We ran r²SCAN on Au5InSb (P4/mmm, no. 123) (keeping the Pd5InSb lattice) and found that its average nearest-neighbour interatomic distance is 2.707 Å and its average distance from the Au site to its first coordination shell is 2.811 Å.
When ordered Cd0.25Hg0.25Zn0.5Se (P3m1, no. 156) is calculated with PET-OMAD-S+D3(BJ) (machine-learned potential), the second-order elastic constant C44 is 15.73 GPa, the Hill-averaged Poisson ratio is 0.364, the longitudinal sound velocity vl (polycrystalline) is 3.604 km/s, the polycrystalline transverse sound velocity is 1.668 km/s and the Debye temperature from elastic constants is 192.6 K.
We ran r²SCAN on Cd2MnS3 (P6_3mc, no. 186) (keeping the Cd2ZnS3 lattice) (remark: without LO-TO splitting) and found that its highest Γ-point phonon frequency is 340 cm^-1.
When RuGaGe (F-43m, no. 216) is calculated with HISS, the lowest optical-branch frequency at the BZ center (negative for an imaginary mode) is 179.9 cm^-1.